{"compound": "amorphous InGaZnO4 of low density (4.75 g/cm³)", "system": "Ga atom (bonded to 4 O; 3.33 Å from the defect) at interstitial H (charge -1; as a hydroxyl; nearest metals Ga at 2.4 Å, Zn at 2.7 Å, In at 2.7 Å, In at 2.9 Å and Ga at 2.9 Å)", "method": "r²SCAN", "remark": "not checked against measurements; a learned potential made the glass; it may ionize in a larger cell; metals trap two of the electrons, and in HSE06 such forms are almost never as stable as charge +1; without the cell's charged background, about 0.2 eV higher per unit of positive charge; with the core hole its sign may differ", "Ga 1s binding energy shift in the initial-state approximation, relative to the Ga mean in the pristine film [eV]": -0.07, "initial-state ΔBE(Ga 1s) vs. the same atom without the defect [eV]": -0.04}
{"compound": "one Co atom on a suspended graphene membrane with a four-atom pore made by removing one C and the three atoms bonded to it", "method": "HSE06+rVV10 on r²SCAN+rVV10 geometries", "remark": "the same calculation in r2SCAN+rVV10 missed its lab check", "adsorption energy at the most stable site, relative to the isolated atom (positive = bound) [eV]": 3.19, "energy at the most stable site relative to an adatom on the pristine sheet [eV]": -2.91}
{"compound": "amorphous SiO2 with 4.1 OH per nm²", "system": "band of the O-H stretch of OH bonded to Si (2 modes per cell) at the reacting site before the step O-H* + SiH3(NiPr2) → O-SiH3* + HNiPr2, 1.5 nm² cell", "method": "GGA-PBEsol", "remark": "not checked against measurements; one small patch, and a learned potential made the glass", "IR intensity per cell with the field normal to the surface [km/mol]": 120}
{"compound": "gaseous MoCp2F2", "system": "name: bis(cyclopentadienyl)difluoromolybdenum", "method": "B2GP-PLYP-D3(BJ)//ωB97X-D3(BJ)", "S–T gap E_triplet − E_singlet (without ZPVE) [eV]": 0.67}
{"compound": "intact Si–O bond close to the interface between amorphous SiO₂ and the amorphous InGaZnO₄ beneath it (model 2)", "system": "0.8 Å into the amorphous SiO2 from interface 2, total charge 0, reaction: Si-O + H2O → Si-OH + H-O", "method": "HSE", "remark": "one path at one site in one model; an end point may not be fully relaxed; the path dips below its end; not checked against measurements", "final-state energy on the reaction path, measured from the unreacted neutral site and isolated H₂O [eV]": 0.89}
{"compound": "elementary step AlH₂(CH₃)* → AlH(CH₃)* + H* on the Al-terminated (110) surface of γ-TiAl", "method": "rev-vdW-DF2", "length of the breaking Al-H bond in the transition state [Å]": 2.29, "abs(ν_imag) at the TS, rigid slab [cm^-1]": 55, "net Bader charge of the adsorbate at the transition state [e]": -1.32, "zero-point energy contribution to the forward activation barrier [eV]": -0.01}
{"compound": "adsorption system of ZnCl₂ on hydroxylated In₂O₃(111) (bixbyite), 3.4 bridging OH nm^-2", "system": "adsorbed without dissociation, 0.56/nm²", "method": "r²SCAN+rVV10", "remark": "a bond of the surface opens", "surface deformation energy [eV]": 1.58, "adsorbate strain energy (distortion/interaction analysis) [eV]": 1.42, "ΔE_int of the deformed adsorbate and slab [eV]": -5.48, "nonlocal dispersion component of E_ads [eV]": -0.35, "zero-point vibrational energy difference upon adsorption [eV]": 0.02, "highest harmonic wavenumber of the adsorbate [cm^-1]": 376}
{"compound": "Al2O3 on Al0.25Ga0.75N(0001)", "system": "Al atom (bonded to 4 O at 1.75 to 1.83 Å; 4.8 Å into the amorphous Al2O3 from the interface at the Ga face (0001) of Al0.25Ga0.75N) in a stack", "method": "HSE", "remark": "one small model of the interface; the glass has partly ordered", "ground-state Al partial charge from intrinsic atomic orbitals [e]": 1.37}
{"compound": "a-In–Ga–Zn–O with cation ratio In:Ga:Zn = 2:1:2", "system": "O atom (neighbours Zn at 2.00 Å (which has 4 O), In at 2.09 Å (6 O), In at 2.10 Å (5 O)), quenched sample no. 1, free of defects, convolved with a 1 eV broadening function, energies calibrated on the observed peak of ZnO", "method": "r²SCAN with half a core hole", "remark": "such values missed their lab check; a learned potential made the glass", "O K-edge absorption threshold (taken at a cross-section of 0.25 Mb) [eV]": 530.71, "spectral centroid E_c of the oxygen K-edge absorption in the range 528 to 548 eV [eV]": 538.39, "photon energy of the 1st of 3 absorption maxima at the oxygen K edge [eV]": 533.3, "O K-edge XAS peak position (peak 2 of 3) [eV]": 537.1, "position of the 3rd of 3 oxygen K-edge X-ray absorption peaks [eV]": 539.7}
{"compound": "orthorhombic CaAuIn", "space_group": "Pnma", "system": "r2SCAN-optimized geometry with lattice parameters b < a < c", "method": "LAK + Boltzmann transport with a constant mean free path", "remark": "not checked against measurements", "Δρ_⊥/ρ_0 (orbital, averaged over three axes, Bλ = 100 T·nm) [%]": 2.3, "Δρ_⊥/ρ_0 (orbital, averaged over three axes, Bλ = 1000 T·nm) [%]": 50, "longitudinal orbital MR ratio [ρ(B) − ρ(0)]/ρ(0) at Bℓ = 100 T nm, three-axis mean [%]": 1.0, "longitudinal orbital MR ratio [ρ(B) − ρ(0)]/ρ(0) at Bℓ = 1000 T nm, three-axis mean [%]": 18}
{"compound": "gas-phase dissociation AlMe(OH2)⁺ → Al(OH2) + CH3⁺", "method": "ωB97M-V//ωB97X-D3(BJ)", "remark": "not checked against measurements; a structure keeps a stray imaginary mode", "0 K dissociation energy [eV]": 6.24}
{"compound": "bond scission of adsorbed MoO₂Br₂ that gives MoO₂Br* and Br* on molybdenum (110)", "method": "r²SCAN+rVV10//rev-vdW-DF2", "remark": "this method puts whole depositions too far uphill", "energy change of the surface reaction, each species adsorbed on its own [eV]": -0.24}